First-principles data

ordered MnSe1.5S0.5 (Pm) / r2SCAN+rVV10 / average on-site force constant of Mn 172 N/m / average on-site force constant of Se 111 N/m / average on-site force constant of S 118 N/m
SrMg2Bi2 (P-3m1) / r2SCAN+rVV10 / average on-site force constant of Sr 53 N/m / average on-site force constant of Mg 62 N/m / average on-site force constant of Bi 87 N/m
Cl2 Fe2 O4 Sr3 (I4/mmm) / r2SCAN+U / average on-site force constant of Sr 102 N/m / average on-site force constant of Fe 185 N/m / average on-site force constant of O 136 N/m / average on-site force constant of Cl 52 N/m
Ca1 O2 S1 Sn1 (P4mm) / DFT (r2SCAN) / average on-site force constant of Ca 118 N/m / average on-site force constant of Sn 356 N/m / average on-site force constant of O 195 N/m / average on-site force constant of S 118 N/m
Ca1 Cl6 Mn1 Pb1 (P-31c) / r2SCAN+U+rVV10 / average on-site force constant of Ca 99 N/m / average on-site force constant of Pb 65 N/m / average on-site force constant of Mn 83 N/m / average on-site force constant of Cl 55 N/m
ZrPtSi (Pnma) / DFT (r2SCAN) / average on-site force constant of Zr 191 N/m / average on-site force constant of Pt 164 N/m / average on-site force constant of Si 190 N/m
Ba4 Sn1 Te5 (I4) / r2SCAN+rVV10 / average on-site force constant of Ba 60 N/m / average on-site force constant of Sn 40 N/m / average on-site force constant of Te 56 N/m
Cu2GeS3 (Imm2) / DFT (r2SCAN) / average on-site force constant of Cu 69 N/m / average on-site force constant of Ge 201 N/m / average on-site force constant of S 151 N/m
aluminum thiophosphate (I222) / r2SCAN+rVV10 / average on-site force constant of Al 219 N/m / average on-site force constant of P 384 N/m / average on-site force constant of S 174 N/m
CaSe2 (I4/mcm) / DFT (r2SCAN) / average on-site force constant of Ca 66 N/m / average on-site force constant of Se 102 N/m
nickel carbide (R-3c) / DFT (r2SCAN) / average on-site force constant of Ni 172 N/m / average on-site force constant of C 273 N/m
perovskite NdRhO3 (Pnma) / DFT (r2SCAN) / average on-site force constant of Nd 212 N/m / average on-site force constant of Rh 428 N/m / average on-site force constant of O 191 N/m
AgNiAuF6 (P-31c) / r2SCAN+U / average on-site force constant of Ag 71 N/m / average on-site force constant of Ni 220 N/m / average on-site force constant of Au 320 N/m / average on-site force constant of F 91 N/m
Ba1 La2 O4 (Fd-3m) / DFT (r2SCAN) / average on-site force constant of Ba 98 N/m / average on-site force constant of La 194 N/m / average on-site force constant of O 99 N/m
Cs7Cd3Br13 (I4/mcm) / r2SCAN+rVV10 / average on-site force constant of Cs 24 N/m / average on-site force constant of Cd 99 N/m / average on-site force constant of Br 45 N/m
Ba1 Cu1 O7 P2 (P-1) / DFT (r2SCAN) / average on-site force constant of Ba 92 N/m / average on-site force constant of Cu 203 N/m / average on-site force constant of P 1000 N/m / average on-site force constant of O 349 N/m
MgZn3(CO3)4 (R-3) / DFT (r2SCAN) / average on-site force constant of Mg 155 N/m / average on-site force constant of Zn 128 N/m / average on-site force constant of C 909 N/m / average on-site force constant of O 411 N/m
Hg1 I2 O2 Pb2 (C2/m) / r2SCAN+rVV10 / average on-site force constant of Pb 85 N/m / average on-site force constant of Hg 174 N/m / average on-site force constant of O 127 N/m / average on-site force constant of I 41 N/m
Ti2Se (Pnma) / DFT (r2SCAN) / average on-site force constant of Ti 147 N/m / average on-site force constant of Se 189 N/m
C2 N4 O1 Y2 (C2/c) / DFT (r2SCAN) / average on-site force constant of Y 186 N/m / average on-site force constant of C 885 N/m / average on-site force constant of O 167 N/m / average on-site force constant of N 500 N/m
As1 Cr1 Te1 (P213) / DFT (r2SCAN) / average on-site force constant of Cr 149 N/m / average on-site force constant of As 133 N/m / average on-site force constant of Te 137 N/m
In8 Ir1 La2 (P4/mmm) / DFT (r2SCAN) / average on-site force constant of La 120 N/m / average on-site force constant of Ir 138 N/m / average on-site force constant of In 74 N/m
Sr2YSbO6 (P21/c) / DFT (r2SCAN) / average on-site force constant of Sr 105 N/m / average on-site force constant of Y 273 N/m / average on-site force constant of Sb 592 N/m / average on-site force constant of O 184 N/m
S6 Sc1 Y3 (R-3) / DFT (r2SCAN) / average on-site force constant of Y 134 N/m / average on-site force constant of Sc 135 N/m / average on-site force constant of S 112 N/m